Calculated properties

Crystal	Space group	Method	Result
LaBiO2Cl2	P4/nmm	r2SCANh	calculated direct band gap 4.34 eV; ρ$_{calc}$ 6.50 g/cm3; energy above the convex hull of competing phases 37 meV/atom
CuAl$_{2}$PN$_{4}$	P-42m	r2SCANh	calculated direct band gap 2.99 eV; ρ$_{calc}$ 4.31 g/cm3
lutetium copper sulfide (LuCu$_{5}$S$_{4}$)	Pmc2$_{1}$	HSE06	calculated direct band gap 1.92 eV
NaBF$_{4}$	P-4	r2SCAN	calculated direct band gap 8.77 eV
Sr(IO3)2	P-3c1	HSE06	calculated direct band gap 5.67 eV
LiSiON	Pmn21	HSE06	calculated direct band gap 6.90 eV
BeHF	C2	HSE06	calculated direct band gap 7.53 eV
rubidium gold antimonide (Rb$_{3}$Au$_{3}$Sb$_{2}$)	R-3m	HSE06	calculated direct band gap 1.69 eV